According to DFT (r2SCAN), a Zn atom (bonded to 4 O; 3.86 Å from the defect) at interstitial H (charge -1; as H on metal; nearest metals Zn at 1.7 Å, Zn at 1.7 Å, Ga at 2.5 Å, Ga at 3.1 Å and Ga at 3.3 Å) in amorphous Ga-Zn-O with Ga:Zn = 2:1 (remark: not checked against measurements; a learned potential made the glass; usually not the lowest form at this charge; includes a lasting rearrangement of the glass; without the cell's charged background, about 0.2 eV higher per unit of positive charge; with the core hole its sign may differ) has a ΔE$_B$(Zn 1s, initial state) with respect to the pristine-film Zn average of -0.24 eV and a Zn 1s binding energy shift in the initial-state approximation, relative to the same atom without the defect of -0.06 eV. At the DFT (r2SCAN) level, a Zn atom (bonded to 4 O; 3.03 Å from the defect) at interstitial H (charge +1; as a hydroxyl; nearest metals Ga at 2.3 Å, Ga at 2.3 Å, Zn at 2.4 Å, Ga at 2.7 Å and Zn at 3.0 Å) in amorphous Ga-Zn-O with Ga:Zn = 1:1 (remark: not checked against measurements; a learned potential made the glass; includes a lasting rearrangement of the glass; without the cell's charged background, about 0.2 eV higher per unit of positive charge; with the core hole its sign may differ) shows a ΔE$_B$(Zn 1s, initial state) with respect to the pristine-film Zn average of 0.44 eV and a Zn 1s binding energy shift in the initial-state approximation, relative to the same atom without the defect of -0.04 eV.